Computed values

[r²SCAN with HSE06 band edges] Al4CaS7 in Pmn2_1, orthorhombic, point defect V_Al, site 4b at 0.25 0.84 0.73: no-phonon line energy for electron trapping by the defect in charge state +1 = 2.32 eV, structural relaxation energy after a defect of charge +1 captures an electron = 1.81 eV
[r²SCAN with HSE06 band edges] Nb2Li8O9 in P-1, triclinic, point defect V_Li, site 2i at 0.45 0.12 0.26: no-phonon line energy for electron trapping by the defect in charge state 0 = 3.48 eV, structural relaxation energy after a defect of charge 0 captures an electron = 1.66 eV, mean energy of the phonons coupled to electron capture by a center of charge 0 = 62 meV, lower limit of the Huang-Rhys parameter for electron capture at q = 0 = 26.9, configuration-coordinate crossing-point barrier for electron capture by the 0 charge state = 0.50 eV, emission peak energy for radiative electron capture in charge state 0 = 1.82 eV
[r²SCAN with HSE06 band edges] KNa2O2H in I4mm, tetragonal, point defect V_H (remark: further charges may be stable): no-phonon line energy for electron trapping by the defect in charge state 0 = 2.09 eV, structural relaxation energy after a defect of charge 0 captures an electron = 1.11 eV, mean energy of the phonons coupled to electron capture by a center of charge 0 = 39 meV, lower limit of the Huang-Rhys parameter for electron capture at q = 0 = 28.4, configuration-coordinate crossing-point barrier for electron capture by the 0 charge state = 0.22 eV, emission peak energy for radiative electron capture in charge state 0 = 0.98 eV
[r2SCAN] β-cadmium diphosphide(1 0 3) surface, top layer P, then Cd: specific surface energy = 0.71 J m⁻²
[r²SCAN+rVV10 with HSE06 band edges] alpha-BeI2 in Ibam, Ga on Be's site: number of unpaired electrons in the +1 charge state = 0.00, number of unpaired electrons in the 0 charge state = 1, number of unpaired electrons in the -1 charge state = 0.00
[r2SCAN] InMn3C(1 1 1) surface in Pm-3m, cubic, top layer Mn3In, then C and, on the other side, top layer C, then Mn3In: avg. surface energy γ_s = 1.72 J m⁻², tensile surface stress averaged over both faces and all in-plane directions = 1.0 N/m
[HSE06] InCuSiS4 in I-4, tetragonal, point defect In_Si (remark: further charges may be stable): acceptor ionization energy (0/-1) = 0.55 eV, charge-state transition level (0/-1) under the CBM = 2.17 eV
[r²SCAN with HSE06 band edges] YB3O6 (yttrium metaborate) in Ibam, orthorhombic, point defect V_B, site 4b at 0.5 0 0.25, in the growth that favours it most (remark: further charges may be stable): formation energy (charge +3, Fermi level at VBM) = 3.94 eV, formation energy (charge +2, Fermi level at VBM) = 3.87 eV, formation energy (charge +1, Fermi level at VBM) = 4.40 eV, formation energy (charge 0, Fermi level at VBM) = 5.64 eV, formation energy (charge -1, Fermi level at VBM) = 7.30 eV, formation energy (charge -2, Fermi level at VBM) = 8.83 eV